Compound; Case; Theory; Remark; Deuterium kinetic isotope effect (k_H/k_D) on the forward rate constant at 125 °C; Deuterium kinetic isotope effect (k_H/k_D) on the forward rate constant at 400 °C; Deuterium kinetic isotope effect (k_H/k_D) for the backward reaction at 125 °C; Deuterium kinetic isotope effect (k_H/k_D) for the backward reaction at 400 °C
near-interface Ge dangling bond backed by three O, GeO2 on Ge(001); 3.7 Å into the amorphous GeO2 from interface 2, total charge 0, reaction: Ge• + H2 → Ge-H + H; r2SCAN + harmonic transition-state theory; "one path at one site in one model; only H's modes are counted; no tunnelling; not checked against measurements"; 4.2; 2.7; 1.6; 1.5
O vacancy near the amorphous Al2O3/amorphous InGaZnO4 interface; 1.2 Å into the amorphous Al2O3 from interface 1, total charge +2, reaction: H in the O vacancy + H on a nearby anion → the vacancy + H2; r2SCAN + harmonic transition-state theory; "one path at one site in one model; may include a change elsewhere in the stack; only H's modes are counted, with one too many at the saddle; no tunnelling; not checked against measurements"; 2.1; 1.4; 1.1; 1.1